Simulation summary

## SrCu₂(BO₃)₂ [I4̄2m, #121]
HSE06 results
max abs(m) in Cu atomic spheres: 0.73 μB

## C₂₂H₃₂Cl₂Cu₂N₆O₁₀ [P1̄, #2]
HSE06 results
max abs(m) in Cu atomic spheres: 0.68 μB

## CuTi(PO₄)₂ [P2₁/m, #11]
HSE06 results
max abs(m) in Cu atomic spheres: 0.77 μB

## MnGa₂Br₄Cl₄ [C2/m, #12]
HSE06 results
max abs(m) in Mn atomic spheres: 4.52 μB

## TlAg₂CoF₈ [P2/m, #10]
HSE06 results
max abs(m) in Co atomic spheres: 3.12 μB
max abs(m) in F atomic spheres: 0.16 μB

## NaYMnWO₆ [P2₁, #4]
HSE06 results
max abs(m) in Mn atomic spheres: 4.17 μB

## CaPbMnBr₆ [P3̄1c, #163]
HSE06 results
max abs(m) in Mn atomic spheres: 4.56 μB

## FeHfTaO₆ [P4₂nm, #102]
HSE06 results
max abs(m) in Fe atomic spheres: 4.10 μB

## C₂₄H₂₂CuN₄O₄ [P1̄, #2]
HSE06 results
max abs(m) in Cu atomic spheres: 0.74 μB

## Ba₃Ir₂NbO₉ [P6₃/mmc, #194]
HSE06 results
max abs(m) in Ir atomic spheres: 0.30 μB

## Na₃Ir₂O₆ [R3̄, #148]
HSE06 results
max abs(m) in Ir atomic spheres: 0.66 μB
max abs(m) in O atomic spheres: 0.19 μB

## Cs2KMo3F12 [R-3m]
HSE06 results
max abs(m) in Mo atomic spheres: 1.69 μB